Computed values

[r2SCAN+rVV10] bare Ru(0001), TiCl4 adsorbed, 1.01 nm² cell: shortest distance from the molecule's Ti to the surface's Ru = 2.19 Å, shortest distance from the molecule's Cl to the surface's Ru = 2.50 Å, elongation of the molecule's most stretched Ti-Cl bond on adsorption = 14 %, net Bader charge of the adsorbed molecule = -0.73 e